DFT results

Sc6NiGa2 (P-62m), neutral Sc interstitial, 27-atom cell / r²SCAN / maximum atomic displacement in the host lattice 0.913 Å
Zn6MgS6Se (R3m, rhombohedral), neutral O interstitial defect, supercell of 42 atoms / r²SCAN / maximum atomic displacement in the host lattice 0.998 Å
Fr2HCl (R-3m, rhombohedral), neutral Fr self-interstitial, supercell of 28 atoms / r²SCAN / maximum atomic displacement in the host lattice 0.779 Å
In2NAs (P1, triclinic), neutral In-site vacancy (site 6 of 6), supercell of 24 atoms / r²SCAN / maximum atomic displacement in the host lattice 0.455 Å
KYIn2Cl6 (R3), neutral Cl vacancy (site 2 of 2), 30-atom cell / r²SCAN / maximum atomic displacement in the host lattice 1.538 Å
ordered Zr0.2Ti0.8Fe (P4/mmm, tetragonal), neutral Zr-site vacancy, supercell of 40 atoms / r²SCAN / maximum atomic displacement in the host lattice 0.140 Å
ordered Si0.5Ge0.5 (P1, triclinic), neutral Ge-site vacancy (site 2 of 7), supercell of 28 atoms / r²SCAN / maximum atomic displacement in the host lattice 2.238 Å
BeRbCl3 (Cmc2_1, orthorhombic), neutral H interstitial defect, supercell of 30 atoms / r²SCAN / maximum atomic displacement in the host lattice 0.314 Å